Calculated properties

Calculations on BaTb2O4 (Pnma) with r²SCAN (on a learned potential's structures, which DFT didn't relax again where its forces were small, with any size correction from that potential's own relaxations) yield a migration energy Em of Cu_i along the easiest route of 1.003 eV.
With r²SCAN (on a learned potential's structures, which DFT didn't relax again where its forces were small, with any size correction from that potential's own relaxations), we obtain for orthorhombic cesium triborate (No. 19) a migration energy Em of Cu_i along the easiest route of 0.569 eV.